Simulation summary

Q: What does r2SCAN+rVV10 give for a (102)-oriented surface of Al2 As4 Mg1 Si1 in I-4?
A: The E_surf is 0.9 J/m2.

Q: What does r2SCAN+rVV10 give for a (10-10)-oriented surface of Au3 Pb1 Rb1 Si2 Te6 in P312?
A: The E_surf is 0.3 J/m2.

Task: estimate the r2SCAN meta-GGA result for a (11-20)-oriented surface of Pt3 Rb4 S5 in R3c.
Answer: E_surf 0.7 J/m2

Q: What does r2SCAN+rVV10 give for a (031)-oriented surface of Cu3 Na2 Se3 in Cmcm (remark: perhaps lowered by a distortion)?
A: The E_surf is 0.4 J/m2.

Q: What does r2SCAN meta-GGA give for a (0001)-oriented surface of Co2 Na2 Pt1 Te6 in P-31m (ISPIN = 1)?
A: The E_surf is 0.3 J/m2.

Task: estimate the r2SCAN+rVV10 result for a (102)-oriented surface of Ag1 In1 Te4 Zn2 in I-4.
Answer: E_surf 0.4 J/m2

Task: estimate the r2SCAN meta-GGA result for a (110)-oriented surface of Ga1 Ge1 N3 Zn1 in Cc (remark: may be polar).
Answer: E_surf 1.9 J/m2

Q: What does r2SCAN meta-GGA give for a (111)-oriented surface of double perovskite Cs2AgInF6 (remark: may be polar)?
A: The E_surf is 0.6 J/m2.

Q: What does r2SCAN+rVV10 give for the (103) surface of CdZnGe2As4 in I-4?
A: The E_surf is 0.8 J/m2.

Task: estimate the r2SCAN meta-GGA result for a (10-13)-oriented surface of N2 Nb1 Ta1 in P63/mmc.
Answer: E_surf 2.9 J/m2

Q: What does r2SCAN+rVV10 give for a (011)-oriented surface of Ba1 Cs2 Ir1 in Cmcm?
A: The E_surf is 0.2 J/m2.

Q: What does r2SCAN+rVV10 give for a (10-13)-oriented surface of Pt1 S1 Se1 in P3m1 (remark: may be polar)?
A: The E_surf is 0.8 J/m2.